Computed values

When HfO3Zn (#161) (with the lattice vectors of ZnTiO3) is calculated with r2SCANh, the computed direct band gap is 5.793 eV.

When As2S4Sr (#1) is calculated with PBEsol, the mean high-frequency relative permittivity is 7.582 and the static refractive index n(0) averaged over directions is 2.754.

When BeKSb (#194) is calculated with HSE06, the computed direct band gap is 1.800 eV.

We ran r2SCAN on CdMgS2 (#31) ([001] axis strained uniaxially by +2.4%) and found that its total (electronic + ionic) dielectric constant is 7.6.

When Mo3W2Ru (P4/mmm) (on the lattice of Ta3W2Ru) is calculated with HSE06, the mean density of states in a window of roughly ±0.2 eV centred on E_F is 0.701 states/eV per atom.

We ran PET-OMat-S (machine-learned potential) on La3InS (Pm-3m) and found that its incompressibility is 50 GPa.

We ran r2SCAN50 on Al2As4BGa (#156) (with the lattice vectors of GaAl2BP4) and found that its computed bandgap energy is 3.27 eV.

When cubic antiperovskite FLi3Se is calculated with LDA, the V/N is 11.9 Å³/atom.

When Cd2HgSe4Zn (#25) is calculated with HSE06, the computed bandgap energy is 1.09 eV.

We ran SevenNet-0 (machine-learned potential) on BaYbB2O6 (R-3) and found that its incompressibility is 53 GPa.

We ran MACE-MPA-0 (machine-learned potential) on VFeSb (F-43m) (at 2.5 GPa) and found that its lowest ω_opt(Γ) (< 0 if imaginary) is 190.7 cm^-1.

When Ga3AlAsP3 (Pm) is calculated with HSE06, the computed bandgap energy is 2.02 eV.

When ClK (#63) is calculated with r2SCAN+D4, the mean high-frequency relative permittivity is 1.976 and the static refractive index n(0) averaged over directions is 1.405. When ClK (NaCl structure, Fm-3m) is measured, the electronic permittivity is 2.13 (square of refractive index). When ClK (sylvite) is measured, the refractive index is 1.49 (infrared window).

When Hg2O4W (#15) is calculated with mTASK, the computed bandgap energy is 2.78 eV.

When AuKO (#139) is calculated with MACE-MPA-0 (machine-learned potential), the V/N is 23.5 Å³/atom.

We ran MACE-MPA-0 (machine-learned potential) on CsGa2O4Rb (#82) and found that its enthalpy of formation is -1.92 eV/atom.